Relaxed structures from a DFT study of the reaction O-H* + Al(OiPr)3 → O-Al(OiPr)2* + iPrOH (first ligand exchange) on α-cristobalite SiO2(101) with 4.9 single silanols per nm²

They can include metastable forms, forms that only their symmetry keeps from distorting, and reference structures, such as a clean host or a free molecule. Many lattices were held, and may come from another functional. Learned potentials proposed many of the starting structures, and made any amorphous part.

A slab (1 Al, 6 C, 29 H, 66 O and 32 Si atoms), relaxed in r2SCAN+rVV10 with the first 40 atoms held:
134
Lattice="12.8567 0 0 -2.0524 12.6918 0 0 0 25" pbc="T T F"
H 7.08 2.814 6
H 3.353 5.987 6
H -0.375 9.16 6
H 8.755 12.333 6
H 1.73 0.184 6.474
H 10.859 3.357 6.474
H 7.132 6.53 6.474
H 3.405 9.703 6.474
O 5.86 1.102 7.332
O 2.133 4.275 7.332
O 11.262 7.448 7.332
O 7.535 10.621 7.332
Si 6.589 2.542 7.355
Si 2.862 5.715 7.355
Si -0.866 8.888 7.355
Si 8.264 12.061 7.355
Si 2.254 0.295 7.843
O 9.267 0.518 7.774
Si 11.383 3.467 7.843
O 5.539 3.691 7.774
Si 7.656 6.64 7.843
O 1.812 6.864 7.774
Si 3.929 9.813 7.843
O 10.941 10.037 7.774
O 0 2.816 7.898
O 9.129 5.989 7.898
O 5.402 9.162 7.898
O 1.675 12.335 7.898
Si 5.232 0.017 8.345
O 2.383 1.84 8.29
Si 1.505 3.19 8.345
O 11.512 5.013 8.29
Si 10.634 6.363 8.345
O 7.785 8.186 8.29
Si 6.907 9.536 8.345
O 4.058 11.358 8.29
O 7.806 2.577 8.414
O 4.078 5.75 8.414
O 0.351 8.923 8.414
O 9.481 12.096 8.414
Si 9.107 1.72 8.854
O 10.408 2.676 8.867
Si 5.378 4.893 8.854
O 6.681 5.849 8.864
Si 1.651 8.063 8.852
O 2.953 9.021 8.865
Si 10.782 11.237 8.856
O -0.775 12.196 8.864
O 5.224 0.681 9.815
O 1.52 3.841 9.818
O 10.651 7.001 9.826
O 6.925 10.187 9.822
O 1.463 7.462 10.338
O 8.927 1.149 10.362
O 5.19 4.329 10.357
O 10.599 10.656 10.353
Si 4.521 0.462 11.25
O 0.054 2.192 11.239
O 9.175 5.353 11.245
O 5.453 8.521 11.221
O 1.693 11.738 11.233
Si 0.838 3.612 11.257
Si 9.968 6.768 11.263
Si 6.251 9.926 11.257
O 3.544 1.688 11.608
O -0.188 4.824 11.569
O 8.952 7.984 11.582
O 5.22 11.132 11.598
Si 9.401 1.372 11.898
Si 5.641 4.552 11.898
Si 1.918 7.718 11.874
Si 11.071 10.876 11.892
O 10.867 0.78 12.184
O 7.111 3.939 12.167
O 3.389 7.108 12.154
O 2.046 9.29 12.18
O -0.321 10.27 12.166
O -1.681 12.448 12.243
O 5.732 0.483 12.343
O 9.477 2.934 12.284
O 5.771 6.12 12.27
Si 12.427 1.146 12.39
O 1.986 3.657 12.39
Si 8.658 4.321 12.392
O 11.117 6.791 12.402
Si 4.934 7.494 12.375
O 7.401 9.963 12.393
Si 1.233 10.677 12.393
Si -0.405 5.933 12.733
Si 8.731 9.099 12.739
Si 4.99 12.314 12.659
O 8.339 0.554 12.831
Si 3.3 2.791 12.788
O 4.584 3.786 12.847
O 0.856 6.942 12.82
O 9.997 10.1 12.83
O -0.158 1.822 13.846
O 5.176 8.215 13.821
O 1.584 11.311 13.808
O 8.899 5.011 13.851
O -0.739 5.195 14.148
O 4.55 11.584 14.112
H 0.762 1.787 14.159
O 2.937 2.111 14.196
H 9.811 4.972 14.178
H 6.079 8.159 14.167
O 8.376 8.37 14.152
H -0.339 4.331 14.304
H 8.746 7.492 14.305
H 4.938 10.722 14.349
H 6.211 2.592 14.622
H 3.592 1.493 14.653
Al 2.812 11.653 14.969
H 2.753 8.01 15.065
H 1.222 8.912 15.119
H 7.314 1.375 15.301
O 4.667 0.617 15.417
C 6.555 2.125 15.548
C 1.975 8.404 15.727
O 3.235 10.44 16.076
H 7.032 2.894 16.161
H 1.491 7.562 16.23
C 5.395 1.487 16.293
H 4.689 2.277 16.586
C 2.598 9.359 16.734
H 4.423 8.253 16.975
H 4.508 12.647 17.279
H 1.802 9.759 17.384
C 5.85 0.747 17.538
C 3.627 8.66 17.605
H 5.003 0.287 18.05
H 6.343 1.434 18.23
H 3.173 7.838 18.166
H 4.07 9.365 18.313

A slab (1 Al, 6 C, 29 H, 66 O and 32 Si atoms), relaxed in r2SCAN+rVV10 with the first 40 atoms held:
134
Lattice="12.8567 0 0 -2.0524 12.6918 0 0 0 25" pbc="T T F"
H 7.08 2.814 6
H 3.353 5.987 6
H -0.375 9.16 6
H 8.755 12.333 6
H 1.73 0.184 6.474
H 10.859 3.357 6.474
H 7.132 6.53 6.474
H 3.405 9.703 6.474
O 5.86 1.102 7.332
O 2.133 4.275 7.332
O 11.262 7.448 7.332
O 7.535 10.621 7.332
Si 6.589 2.542 7.355
Si 2.862 5.715 7.355
Si -0.866 8.888 7.355
Si 8.264 12.061 7.355
Si 2.254 0.295 7.843
O 9.267 0.518 7.774
Si 11.383 3.467 7.843
O 5.539 3.691 7.774
Si 7.656 6.64 7.843
O 1.812 6.864 7.774
Si 3.929 9.813 7.843
O 10.941 10.037 7.774
O 0 2.816 7.898
O 9.129 5.989 7.898
O 5.402 9.162 7.898
O 1.675 12.335 7.898
Si 5.232 0.017 8.345
O 2.383 1.84 8.29
Si 1.505 3.19 8.345
O 11.512 5.013 8.29
Si 10.634 6.363 8.345
O 7.785 8.186 8.29
Si 6.907 9.536 8.345
O 4.058 11.358 8.29
O 7.806 2.577 8.414
O 4.078 5.75 8.414
O 0.351 8.923 8.414
O 9.481 12.096 8.414
Si 9.107 1.72 8.854
O 10.408 2.676 8.867
Si 5.378 4.893 8.855
O 6.681 5.849 8.864
Si 1.651 8.063 8.852
O 2.953 9.022 8.865
Si 10.782 11.237 8.856
O -0.775 12.196 8.864
O 5.225 0.682 9.815
O 1.518 3.843 9.816
O 10.65 7.001 9.826
O 6.923 10.188 9.822
O 1.464 7.463 10.339
O 8.928 1.147 10.362
O 5.191 4.328 10.357
O 10.599 10.654 10.352
Si 4.522 0.463 11.249
O 0.053 2.195 11.241
O 9.175 5.356 11.248
O 5.456 8.52 11.22
O 1.695 11.737 11.232
Si 0.837 3.616 11.256
Si 9.969 6.77 11.264
Si 6.252 9.926 11.258
O 3.542 1.688 11.606
O -0.189 4.827 11.569
O 8.953 7.987 11.584
O 5.219 11.129 11.604
Si 9.402 1.371 11.898
Si 5.642 4.548 11.899
Si 1.921 7.718 11.874
Si 11.073 10.878 11.889
O 10.868 0.779 12.186
O 7.113 3.937 12.167
O 3.392 7.109 12.153
O 2.048 9.291 12.183
O -0.319 10.27 12.163
O -1.677 12.45 12.237
O 5.732 0.484 12.343
O 9.48 2.934 12.28
O 5.772 6.117 12.269
Si 12.43 1.147 12.39
O 1.989 3.664 12.384
Si 8.659 4.32 12.393
O 11.119 6.796 12.403
Si 4.937 7.493 12.374
O 7.403 9.966 12.392
Si 1.234 10.677 12.393
Si -0.404 5.937 12.733
Si 8.734 9.104 12.739
Si 4.99 12.315 12.661
O 8.339 0.555 12.832
Si 3.297 2.792 12.784
O 4.586 3.781 12.848
O 0.859 6.944 12.82
O 10 10.104 12.83
O -0.153 1.818 13.848
O 5.182 8.213 13.819
O 1.579 11.311 13.808
O 8.901 5.004 13.854
O -0.74 5.201 14.149
O 4.546 11.59 14.117
H 0.77 1.789 14.154
O 2.924 2.111 14.189
H 9.814 4.967 14.178
H 6.084 8.155 14.167
O 8.378 8.378 14.154
H -0.329 4.344 14.314
H 8.762 7.509 14.319
H 4.933 10.729 14.359
H 3.577 1.489 14.647
H 6.305 2.507 14.6
H 1.371 8.739 15.031
Al 2.806 11.663 14.969
H 2.952 7.96 15.253
O 4.649 0.629 15.407
H 7.329 1.293 15.401
C 6.583 2.077 15.566
C 2.073 8.347 15.775
O 3.23 10.445 16.079
H 7.051 2.863 16.166
C 5.363 1.517 16.276
H 1.583 7.518 16.296
H 4.671 2.345 16.489
C 2.474 9.447 16.745
H 0.587 10.492 16.676
C 1.262 10.062 17.427
H 4.34 12.676 17.398
H 3.131 9.017 17.515
C 5.719 0.827 17.579
H 0.7 9.311 17.989
H 4.823 0.445 18.074
H 1.565 10.853 18.117
H 6.218 1.525 18.257

A slab (1 Al, 6 C, 29 H, 66 O and 32 Si atoms), relaxed in r2SCAN+rVV10 with the first 40 atoms held:
134
Lattice="12.8567 0 0 -2.0524 12.6918 0 0 0 25" pbc="T T F"
H 7.08 2.814 6
H 3.353 5.987 6
H -0.375 9.16 6
H 8.755 12.333 6
H 1.73 0.184 6.474
H 10.859 3.357 6.474
H 7.132 6.53 6.474
H 3.405 9.703 6.474
O 5.86 1.102 7.332
O 2.133 4.275 7.332
O 11.262 7.448 7.332
O 7.535 10.621 7.332
Si 6.589 2.542 7.355
Si 2.862 5.715 7.355
Si -0.866 8.888 7.355
Si 8.264 12.061 7.355
Si 2.254 0.295 7.843
O 9.267 0.518 7.774
Si 11.383 3.467 7.843
O 5.539 3.691 7.774
Si 7.656 6.64 7.843
O 1.812 6.864 7.774
Si 3.929 9.813 7.843
O 10.941 10.037 7.774
O 0 2.816 7.898
O 9.129 5.989 7.898
O 5.402 9.162 7.898
O 1.675 12.335 7.898
Si 5.232 0.017 8.345
O 2.383 1.84 8.29
Si 1.505 3.19 8.345
O 11.512 5.013 8.29
Si 10.634 6.363 8.345
O 7.785 8.186 8.29
Si 6.907 9.536 8.345
O 4.058 11.358 8.29
O 7.806 2.577 8.414
O 4.078 5.75 8.414
O 0.351 8.923 8.414
O 9.481 12.096 8.414
Si 9.106 1.719 8.855
O 10.407 2.675 8.867
Si 5.378 4.894 8.854
O 6.681 5.849 8.864
Si 1.651 8.064 8.852
O 2.954 9.021 8.865
Si 10.781 11.237 8.855
O -0.775 12.195 8.864
O 5.225 0.679 9.816
O 1.519 3.835 9.82
O 10.649 6.998 9.827
O 6.93 10.191 9.819
O 1.459 7.471 10.342
O 10.593 10.651 10.349
O 8.924 1.143 10.362
O 5.191 4.335 10.359
O 0.048 2.187 11.242
O 5.466 8.504 11.193
Si 6.256 9.914 11.25
O 1.697 11.724 11.221
Si 4.523 0.45 11.251
Si 0.839 3.604 11.26
O 9.19 5.338 11.252
Si 9.974 6.758 11.267
O 3.546 1.674 11.616
O -0.18 4.82 11.574
O 8.952 7.968 11.591
O 5.214 11.108 11.595
Si 9.396 1.354 11.9
Si 5.643 4.551 11.9
Si 1.921 7.718 11.876
Si 11.07 10.869 11.886
O 3.395 7.11 12.14
O -0.321 10.259 12.148
O 10.865 0.765 12.181
O 7.113 3.939 12.164
O 2.049 9.288 12.204
O -1.678 12.441 12.237
O 5.734 0.462 12.346
O 9.469 2.914 12.294
O 5.773 6.118 12.284
Si 12.425 1.136 12.389
O 1.988 3.642 12.393
Si 8.661 4.309 12.398
O 11.127 6.789 12.402
Si 4.94 7.496 12.362
O 7.404 9.952 12.387
Si 1.228 10.675 12.389
Si -0.397 5.93 12.737
Si 8.733 9.092 12.741
Si 4.987 12.287 12.661
O 8.338 0.525 12.83
Si 3.304 2.782 12.792
O 4.584 3.782 12.843
O 0.867 6.937 12.826
O 9.999 10.092 12.826
O -0.162 1.805 13.848
O 5.18 8.253 13.79
O 1.563 11.331 13.797
O 8.903 4.996 13.857
O 4.544 11.533 14.107
H 0.757 1.767 14.163
O 2.952 2.11 14.206
H 9.815 4.958 14.183
O -0.739 5.197 14.152
H 6.07 8.17 14.164
O 8.376 8.375 14.159
H -0.318 4.346 14.328
H 8.758 7.505 14.329
H 4.892 10.639 14.283
H 3.618 1.502 14.659
H 6.151 2.7 14.655
Al 2.803 11.652 14.951
H 7.321 1.475 15.193
H 2.93 7.87 15.259
O 4.712 0.622 15.393
C 6.555 2.183 15.528
H 1.227 9.52 15.974
O 3.103 10.393 16.055
H 7.043 2.923 16.169
C 5.455 1.46 16.288
C 2.729 8.039 16.319
C 2.172 9.433 16.54
H 4.741 2.205 16.667
H 2.024 7.277 16.666
H 3.67 7.921 16.864
H 4.668 12.603 17.111
C 6 0.66 17.456
H 5.199 0.137 17.984
C 1.884 9.708 18.006
H 1.472 10.712 18.138
H 6.512 1.319 18.163
H 1.166 8.988 18.408
H 2.809 9.639 18.587

A slab (1 Al, 6 C, 29 H, 66 O and 32 Si atoms), relaxed in r2SCAN+rVV10 with the first 40 atoms held:
134
Lattice="12.8567 0 0 -2.0524 12.6918 0 0 0 25" pbc="T T F"
H 7.08 2.814 6
H 3.353 5.987 6
H -0.375 9.16 6
H 8.755 12.333 6
H 1.73 0.184 6.474
H 10.859 3.357 6.474
H 7.132 6.53 6.474
H 3.405 9.703 6.474
O 5.86 1.102 7.332
O 2.133 4.275 7.332
O 11.262 7.448 7.332
O 7.535 10.621 7.332
Si 6.589 2.542 7.355
Si 2.862 5.715 7.355
Si -0.866 8.888 7.355
Si 8.264 12.061 7.355
Si 2.254 0.294 7.843
O 9.266 0.518 7.774
Si 11.383 3.467 7.843
O 5.539 3.691 7.774
Si 7.656 6.64 7.843
O 1.812 6.864 7.774
Si 3.929 9.813 7.843
O 10.942 10.037 7.774
O 0 2.816 7.898
O 9.129 5.989 7.898
O 5.402 9.162 7.898
O 1.675 12.335 7.898
Si 5.232 0.017 8.345
O 2.383 1.84 8.29
Si 1.505 3.19 8.345
O 11.512 5.013 8.29
Si 10.634 6.363 8.345
O 7.785 8.186 8.29
Si 6.907 9.536 8.345
O 4.058 11.358 8.29
O 7.806 2.577 8.414
O 4.078 5.75 8.414
O 0.351 8.923 8.414
O 9.48 12.096 8.414
Si 5.379 4.895 8.85
Si 10.774 11.238 8.844
Si 9.107 1.716 8.858
O 10.409 2.675 8.865
O 6.683 5.846 8.869
Si 1.65 8.069 8.859
O 2.958 9.016 8.865
O -0.775 12.192 8.869
O 5.312 0.672 9.813
O 1.529 3.791 9.845
O 10.649 6.992 9.833
O 6.924 10.169 9.829
O 10.518 10.651 10.321
O 8.938 1.128 10.355
O 5.172 4.333 10.354
O 1.441 7.537 10.372
O 1.861 11.587 11.129
Si 4.659 0.323 11.237
O 0.071 2.14 11.314
Si 0.871 3.54 11.292
O 9.284 5.294 11.29
Si 10.024 6.735 11.298
O 5.538 8.478 11.281
Si 6.314 9.904 11.296
O 3.585 1.502 11.574
O -0.106 4.762 11.656
O 8.984 7.911 11.667
O 5.283 11.085 11.678
Si 11.102 10.808 11.818
Si 9.425 1.307 11.893
Si 5.704 4.506 11.875
Si 1.95 7.718 11.904
O -0.277 10.173 11.878
O 10.895 0.675 12.133
O 7.172 3.88 12.053
O 3.424 7.08 12.058
O -1.615 12.367 12.236
O 9.55 2.871 12.28
O 5.764 6.046 12.343
Si 1.213 10.645 12.3
O 5.777 0.384 12.396
Si 12.444 1.036 12.409
O 2.071 3.521 12.4
Si 8.709 4.246 12.39
O 11.211 6.768 12.397
Si 4.96 7.448 12.396
O 2.064 9.264 12.372
O 7.5 9.925 12.391
Si 3.414 2.678 12.643
O 8.37 0.538 12.844
O 4.68 3.641 12.809
Si -0.338 5.906 12.785
Si 8.814 9.069 12.799
O 10.115 10.028 12.824
Si 5.049 12.219 12.816
O 0.935 6.895 12.862
O 1.236 11.488 13.648
O -0.108 1.656 13.885
O 8.785 4.873 13.881
O 5.202 8.057 13.883
O 3.156 1.866 14.103
H 4.936 8.969 14.066
H 9.646 5.145 14.221
O -0.653 5.199 14.217
O 4.789 11.504 14.237
H -0.418 4.27 14.316
O 8.659 8.463 14.289
H 0.42 1.098 14.502
H 7.818 8.041 14.493
H 2.383 2.195 14.595
Al 3.285 0.065 14.788
H 4.055 11.888 14.785
H 5.816 2.436 14.988
H 10.446 11.5 15.116
H -0.998 10.459 15.34
H 7.152 1.371 15.462
O 4.813 0.027 15.583
O 1.761 0.373 15.574
C 6.286 1.928 15.834
C -1.703 11.119 15.856
C 5.313 0.986 16.524
H 6.648 2.69 16.529
C -0.966 12.253 16.546
H 10.591 10.52 16.577
H 4.465 1.574 16.916
H 0.355 0.217 17.04
H 0.758 11.082 17.126
H 4.75 12.337 17.299
C 0.02 11.75 17.585
C 5.962 0.238 17.673
H 0.553 12.585 18.049
H 3.195 12.253 18.148
H 6.34 0.933 18.428
H -0.494 11.189 18.369

A slab (1 Al, 6 C, 29 H, 66 O and 32 Si atoms), relaxed in r2SCAN+rVV10 with the first 40 atoms held:
134
Lattice="12.8567 0 0 -2.0524 12.6918 0 0 0 25" pbc="T T F"
H 7.08 2.814 6
H 3.353 5.987 6
H -0.375 9.16 6
H 8.755 12.333 6
H 1.73 0.184 6.474
H 10.859 3.357 6.474
H 7.132 6.53 6.474
H 3.405 9.703 6.474
O 5.86 1.102 7.332
O 2.133 4.275 7.332
O 11.262 7.448 7.332
O 7.535 10.621 7.332
Si 6.589 2.542 7.355
Si 2.862 5.715 7.355
Si -0.866 8.888 7.355
Si 8.264 12.061 7.355
Si 2.254 0.294 7.843
O 9.266 0.518 7.774
Si 11.383 3.467 7.843
O 5.539 3.691 7.774
Si 7.656 6.64 7.843
O 1.812 6.864 7.774
Si 3.929 9.813 7.843
O 10.942 10.037 7.774
O 0 2.816 7.898
O 9.129 5.989 7.898
O 5.402 9.162 7.898
O 1.675 12.335 7.898
Si 5.232 0.017 8.345
O 2.383 1.84 8.29
Si 1.505 3.19 8.345
O 11.512 5.013 8.29
Si 10.634 6.363 8.345
O 7.785 8.186 8.29
Si 6.907 9.536 8.345
O 4.058 11.358 8.29
O 7.806 2.577 8.414
O 4.078 5.75 8.414
O 0.351 8.923 8.414
O 9.48 12.096 8.414
Si 1.651 8.065 8.847
Si 10.781 11.242 8.848
Si 9.105 1.718 8.856
O 10.409 2.673 8.865
Si 5.377 4.892 8.858
O 6.681 5.846 8.866
O 2.951 9.024 8.87
O -0.77 12.192 8.868
O 5.27 0.703 9.795
O 1.55 3.817 9.835
O 10.632 6.997 9.832
O 6.918 10.142 9.835
O 1.435 7.493 10.344
O 8.921 1.135 10.351
O 5.168 4.336 10.362
O 10.596 10.683 10.354
Si 4.616 0.462 11.234
O 0.059 2.174 11.229
O 1.782 11.717 11.19
Si 0.878 3.573 11.278
O 9.189 5.375 11.314
Si 9.983 6.786 11.297
Si 6.267 9.954 11.3
O 5.46 8.549 11.365
O 3.56 1.628 11.574
O -0.111 4.803 11.613
O 8.998 8.015 11.646
O 5.274 11.202 11.561
Si 9.394 1.361 11.887
Si 5.66 4.534 11.897
Si 1.943 7.675 11.867
Si 11.074 10.904 11.882
O 10.868 0.739 12.13
O 7.123 3.891 12.098
O 3.4 7.047 12.088
O -0.291 10.295 12.105
O 9.522 2.932 12.232
O 2.093 9.261 12.227
Si 1.264 10.623 12.245
O 5.769 0.489 12.348
O 5.776 6.092 12.302
O -1.636 12.466 12.276
Si 12.405 1.14 12.373
O 2.007 3.532 12.442
Si 8.657 4.29 12.402
O 11.175 6.784 12.392
O 7.456 9.997 12.391
Si 4.928 7.461 12.454
Si 5.027 12.286 12.749
Si 3.364 2.711 12.772
O 4.616 3.728 12.847
Si -0.369 5.921 12.76
O 0.887 6.948 12.847
Si 8.771 9.145 12.797
O 8.35 0.596 12.853
O 10.063 10.126 12.855
O -0.239 1.834 13.836
O 1.619 11.287 13.757
O 8.769 4.876 13.906
O 5.132 8.009 13.956
H 1.113 12.078 14.014
O 4.666 11.54 14.105
H 0.661 1.8 14.187
O 3.068 1.925 14.167
O -0.663 5.203 14.187
H 9.635 5.151 14.227
H -0.436 4.269 14.267
O 8.6 8.502 14.268
H 4.498 8.603 14.413
H 7.721 8.175 14.492
H 3.744 1.416 14.665
Al 3.169 11.262 14.91
H 0.64 8.915 15.125
H 2.417 7.086 15.16
H 6.942 1.341 15.446
H 5.578 2.474 15.408
O 3.246 9.633 15.448
O 4.586 0 15.68
C 6.16 1.808 16.052
C 0.949 9.199 16.136
C 2.71 7.409 16.164
H 3.772 7.198 16.3
C 2.423 8.888 16.347
H 0.742 10.264 16.285
C 5.28 0.745 16.692
H 6.641 2.424 16.816
H 0.333 8.638 16.844
H 2.141 6.819 16.888
H 4.822 12.008 16.997
H 4.508 1.236 17.302
H 2.701 9.176 17.373
C 4.03 12.498 17.577
H 3.387 11.731 18.017
H 6.567 0.353 18.39
